Calculated properties

PBEsol gives Al₂PbS₄ (No. 97) an atomic volume of 22 A^3/atom. rev-vdW-DF2 predicts that the (107) facet of CaI₆Pb₂ (No. 119) has a surface energy γ of 0.1 J m⁻². r²SCAN gives tricopper arsenide (No. 194) a formation energy per atom of 0.1 eV/atom. Experimentally, Cu3As (phase not stated) has a formation enthalpy of -2.8 kcal/mol (298 K). HSE06 gives Cd3GeO5 (P4/nmm) a calculated direct band gap of 1.98 eV. r²SCAN predicts that the (112̄0) facet of CsTe₃Zr₂ (No. 187) has a surface energy γ of 0.3 J m⁻². r²SCAN predicts that the (110) facet of LuPd₂Sr (No. 225) has a work function of 2.6 eV. r2SCAN+rVV10 predicts that AgSb2Te4 (R3m) has an atomic volume of 29 A^3/atom. r²SCAN predicts that P incorporated in Si(001) under H exposure with Δμ(H) = −0.38 eV has a surface energy γ of 0.711 J m⁻², a chemical potential Δμ at clearing of -1.06 eV and a distance in chemical potential to a phase boundary of 0.22 eV. HSE06 gives Cs₂Mg₂O₁₂S₃ (No. 198) a calculated Eg of 8.0 eV. PET-OMat corrected by r2SCAN, by classical dynamics gives CaUO4 (R-3m) (element: O, temperature: 1200, vacancies: 2) (remark: the mean slope of a curved Arrhenius plot) an activation energy for O diffusion with 2% O vacancies from MD with a DFT-corrected potential of 0.32 eV. HSE (33% exact exchange) defect energies in mass action gives beryllium-doped GaP with a dopant concentration of 10^19 cm⁻³, grown at 1000 °C and anion share 0.5 (remark: in holes, at the solubility limit) a log10 of the doping limit in cm⁻³ of 19.35. two-component LDA gives rubidium ferrite (No. 227) a lifetime of delocalized positrons in the perfect lattice of 197 ps. r2SCAN+rVV10 gives BeK₄P₂ (No. 166) a magnetic moment per atom of 0.0 μ_B/atom. PBE gives BaSb₄Sc₆ (No. 139) a magnetic moment per atom of 0.0 μ_B/atom. r²SCAN predicts that CaO₉P₂S (No. 4) has a r2SCAN electronic dielectric constant of 2.47. G₀W₀@r2SCAN gives Be₂O₃Zn (No. 9) a lowest direct QP gap from one-shot GW starting from r2SCAN of 6.59 eV and a difference between the direct and fundamental band gaps (G0W0 from r2SCAN) of 0.00 eV.